DFT results

Task: estimate the RPBE//rev-vdW-DF2 result for WH* + * → W* + H* on W(110), with * a surface site (remark: this method puts whole depositions too far uphill).
Answer: reaction energy for separately adsorbed reactants and products -0.27 eV

Task: estimate the ωB97M-V//r²SCAN+rVV10 result for the etch step (*N)SiF3 + *Si-F → *N-*Si + SiF4(g), where the two that stay were already bonded before the step (SiF4 leaving, with a neighbour's F; once the site has reacted with 2 HF) on β-Si3N4(0001) with 6.0 F and 6.0 NH per nm² (1.50 nm² cell) (remark: not checked against measurements; the product is barely a minimum).
Answer: surface reaction energy before product desorption 2.77 eV

Q: What does optB88-vdW//rev-vdW-DF2 give for the surface reaction Ru(CH2CHCHCH2)(ads) + O(ads) → Ru(CH2CHCHCH)(ads) + OH(ads) on Ru(10-15) (remark: this method puts whole depositions too far uphill)?
A: The reaction energy for separately adsorbed reactants and products is 0.16 eV.

Q: What does rev-vdW-DF2 give for the reaction Mo(CH2CHCH2)Cp(CO)2* + O* → MoCp(CO)2* + CH2CH(CH2)O* on Mo(321) (remark: this method puts whole depositions too far uphill)?
A: The reaction energy for separately adsorbed reactants and products is 0.54 eV.

Q: What does r²SCAN+rVV10//rev-vdW-DF2 give for CH4(ads) → CH3(ads) + H(ads) on the Ir(211) surface (remark: not checked against measurements)?
A: The reaction energy for separately adsorbed reactants and products is -0.94 eV.

Task: estimate the r²SCAN+rVV10//rev-vdW-DF2 result for surface decomposition of WO2F2* to WOF2* + O* on the Si termination of tetragonal-phase WSi2(112) (remark: this method puts whole depositions too far uphill; the surface itself rearranges).
Answer: reaction energy for separately adsorbed reactants and products 0.69 eV

Task: estimate the RPBE//rev-vdW-DF2 result for loss of hydrogen to the surface, cyclo[CH(SiH)CHCHCHCH]* → cyclo[CH(Si)CHCHCHCH]* + H*, on Ni-terminated δ-Ni2Si(100) (axes b < a < c) (remark: not checked against measurements).
Answer: reaction energy for separately adsorbed reactants and products -0.19 eV

Q: What does RPBE//rev-vdW-DF2 give for the surface reaction MoOBr4(a) → MoOBr3(a) + Br(a) on the Si termination of hexagonal MoSi2(10-11) (remark: this method puts whole depositions too far uphill; the surface itself rearranges)?
A: The reaction energy for separately adsorbed reactants and products is -0.88 eV.

Task: estimate the rev-vdW-DF2 result for the reaction TaCp(CO)2* → TaCp(CO)* + CO* on Al-terminated Al3Ta(110) (remark: this method puts whole depositions too far uphill).
Answer: reaction energy for separately adsorbed reactants and products 0.16 eV

Task: estimate the RPBE//rev-vdW-DF2 result for splitting of chemisorbed CH2N into adsorbed CH2 and a nitrogen adatom on Si-terminated NbSi2(10-12) (remark: not checked against measurements; the surface itself rearranges).
Answer: reaction energy for separately adsorbed reactants and products -0.45 eV

Q: What does rev-vdW-DF2//r²SCAN+rVV10 give for the reaction RuO4 → RuO3* + O* at a full inhibitor layer of 1,2,4-triazole (bound by triazole → C2H2N3* + ½ H2; 5.6 per nm²), less one molecule per cell, on clean TiN(100) surface (1.78 nm² of surface per supercell) (remark: not checked against measurements)?
A: The reaction energy to the adsorbed products, relative to the separated reactants is -3.87 eV.

Task: estimate the rev-vdW-DF2 result for the reaction Rh(MeCp)(chd)* + O* → Rh(cyclo[CH2CHCHCHCHCH])(MeCp)* + OH* on Rh(111) (chd: 1,3-cyclohexadiene) (remark: this method puts whole depositions too far uphill).
Answer: reaction energy for separately adsorbed reactants and products -2.09 eV

Task: estimate the RPBE//r²SCAN+rVV10 result for the reaction SH* → S* + H* (decomposition of an adsorbed fragment; the group's H moves to a surface Si atom that is two bonds from its site, and its S atom bonds to a surface Si atom that is two bonds from its site) at the two atoms of one dimer (Si-SH and Si-H) on Si(001)-(2×1) with no spectator adsorbates around the reaction site (slab model with a 2.36 nm² lateral cell) (remark: not checked against measurements; its electronic state is in doubt).
Answer: reaction energy (ΔE_rxn) -0.11 eV

Q: What does rev-vdW-DF2 give for CHCC* → CH* + C2* on Si-terminated CoSi2(111) (remark: not checked against measurements)?
A: The reaction energy for separately adsorbed reactants and products is 0.94 eV.

Task: estimate the RPBE//rev-vdW-DF2 result for the ALD surface step Ni(CH3N(CH3)CH2CHN(CH3)CH3)* → Ni* + CH3N(CH3)CH2CHN(CH3)CH3* on the Al/Ni-terminated NiAl(110) slab (remark: this method puts whole depositions too far uphill).
Answer: reaction energy for separately adsorbed reactants and products 0.74 eV

Q: What does HSE06-D3(BJ)//r²SCAN+rVV10 give for the reaction HfCl4 → HfCl3* + Cl* at a full inhibitor layer of HCOOH (bound by HCOOH + OH* → CHO2* + H2O; 6.7 per nm²), less one molecule per cell, on OH-terminated amorphous HfO2 (6.7 OH nm⁻²) (1.19 nm² of surface per supercell) (remark: not checked against measurements; one patch of a glass that a learned potential made; other bonds change too)?
A: The reaction energy to the adsorbed products, relative to the separated reactants is -1.86 eV.

Task: estimate the r²SCAN+rVV10//rev-vdW-DF2 result for the surface reaction MoO(NH2)(OH)(ads) → MoO(NH)(OH)(ads) + H(ads) on the Mo/N-terminated (001) plane of β-Mo2N (remark: this method puts whole depositions too far uphill).
Answer: reaction energy for separately adsorbed reactants and products 0.19 eV

Task: estimate the rev-vdW-DF2 result for the reaction AlCpCl* → AlCl* + (Cp)* on Al-terminated θ-CuAl2(001) (remark: this method puts whole depositions too far uphill).
Answer: reaction energy for separately adsorbed reactants and products 0.04 eV

Q: What does HSE06-D3(BJ)//r²SCAN+rVV10 give for the reaction O-H* + HfCp(OMe)3 → O-Hf(C5H5)(OMe)2* + MeOH (HfCp(OMe)3 = (cyclopentadienyl)trimethoxohafnium) on wurtzite CoO(0001) with 5.7 bridging OH per nm² (a model of native cobalt oxide) (1.40 nm² of surface per supercell) (remark: not checked against measurements)?
A: The reaction energy to the adsorbed products, relative to the separated reactants is -1.76 eV, the net reaction energy with reactants and products at infinite separation is -1.17 eV and the E_des of the gaseous product is 0.60 eV.

Task: estimate the HSE06-D3(BJ)//r²SCAN+rVV10 result for the reaction SiH3* → SiH2* + H* (decomposition of an adsorbed fragment; the group's H moves to a surface Ge atom that is bonded to its site, and its Si atom bonds to a surface Ge atom that is bonded to its site) at neighbouring atoms of two dimers in one row (Ge-SiH3 and Ge-H) on Ge(001)-(2×1) with no spectator adsorbates around the reaction site (slab model with a 2.56 nm² lateral cell) (remark: not checked against measurements).
Answer: best-site reaction energy to the product, among the sites sampled -0.14 eV

Task: estimate the optB88-vdW//rev-vdW-DF2 result for SiCl3CH3* → CH3* + SiCl3* on Si-terminated TaSi2(10-12) (remark: not checked against measurements).
Answer: reaction energy for separately adsorbed reactants and products -0.35 eV

Task: estimate the r²SCAN+rVV10//rev-vdW-DF2 result for PH2* → PH* + H* on the Ni/Si-terminated NiSi(010) surface (lattice parameters b < a < c) (remark: not checked against measurements).
Answer: reaction energy for separately adsorbed reactants and products -0.81 eV

Q: What does r²SCAN+rVV10//rev-vdW-DF2 give for the reaction SiCl2N(C(CH3)(NCH3))(CH3)* → Me-amd* + SiCl2* on Sc/Si-terminated ScSi(010) (axes c < a < b) (Me-amd: N,N'-dimethylacetamidinate) (remark: not checked against measurements; the program warned about an electronic state)?
A: The reaction energy for separately adsorbed reactants and products is -0.97 eV.

Task: estimate the rev-vdW-DF2//r²SCAN+rVV10 result for the reaction [C2H3O2]* + HfCl4 → Cl* + [C2H3O2]HfCl3 at a full inhibitor layer of acetic acid (bound by AcOH + OH* → C2H3O2* + H2O; 3.4 per nm²) on OH-terminated amorphous SiO2 (4.1 OH nm⁻²) (1.45 nm² of surface per supercell) (remark: not checked against measurements; one patch of a glass that a learned potential made; the separated products may be too high; the slab has a lower form).
Answer: net reaction energy with reactants and products at infinite separation 0.09 eV

Q: What does RPBE//rev-vdW-DF2 give for dissociation of adsorbed BHOC(CH3)(CHC(CH3)(O)) into adsorbed BOC(CH3)(CHC(CH3)(O)) and an adsorbed H atom on the (111) surface of Cu (remark: not checked against measurements)?
A: The reaction energy for separately adsorbed reactants and products is -0.29 eV.

Task: estimate the r²SCAN+rVV10 result for the reaction AcOH → OAc* + H* (by O-H scission; AcOH = acetic acid) on OH-terminated amorphous Ta2O5 (4.7 OH nm⁻²) (1.27 nm² of surface per supercell) (remark: not checked against measurements; one patch of a glass that a learned potential made; the slab has a lower form).
Answer: reaction energy to the adsorbed products, relative to the separated reactants -1.27 eV

Q: What does PBE0-D3(BJ) on r²SCAN+rVV10 geometries give for the reaction Si-N + CH3OH → Si-OCH3 + H-N of one molecule with one Si-N bond in hydrogenated amorphous silicon carbonitride (a-SiCN:H, 39 at.% H, Si36N22C28H54 cell) (one scissile bond of 1.77 Å, selected for a low-energy TS, Si under attack linked to 2 N and 2 C, leaving-group N linked to 1 H and 2 Si at 116° and 118° to the scissile bond) (remark: the same calculation in r2SCAN+rVV10 missed its lab check on reaction energies; the glass is a bond-switching model; the attacked bond doesn't fully break)?
A: The net reaction energy E_rxn (reference: molecule in vacuum and empty glass matrix, negative values favorable) is -0.78 eV.